Within PBEsol on HSE06 geometries, the F_O-Sr_Zr associate in baddeleyite (zirconium(IV) oxide) (charge 0, spin 1/2, on the O site with 3 Zr at a mean 2.09 Å, about C1 symmetry, nucleus: Zr with 7 O at 1.99 to 2.37 Å, 2.12 Å from the atom with the most spin) (remark: this charge is never the stable one; the isotropic part lacks core polarization) is found to have a Zr-91 spin-dipolar hyperfine constant A_dip (A∥ = A_iso + 2A_dip) of -1.49 MHz.